Simulation summary

## Si(100)-(2×1):Cl with one Cl per dimer Si atom, recoil ejection of Cl from the surface, kick 50° from the outward normal at a random open azimuth to the Cl atom, which has 1 Cl-Si bond to the surface and is outermost, 1.18 nm² cell at 0 K
r2SCAN molecular dynamics results
remark: this method missed its lab check on differences between elements' cohesive energies
threshold recoil energy: 5.70 eV
ratio of the threshold recoil energy to the frozen-atom removal energy: 1.40

## Si0.5Ge0.5(100)-(2×1), with one H on each dimer atom, then modified (H replaced by F: 4.9 per nm²), recoil ejection of SiF3 from the surface, 1.22 nm² cell, 0 K, initial velocity along the outward normal given to the whole SiF3 unit, which is anchored by 1 Si-Ge bond and whose Si sits 0.89 Å below the top atom
r2SCAN molecular dynamics results
remark: not checked against measurements; the threshold for a recoil of one of its atoms alone could be quite different
threshold recoil energy: 3.94 eV
ratio of the threshold recoil energy to the frozen-atom removal energy: 1.36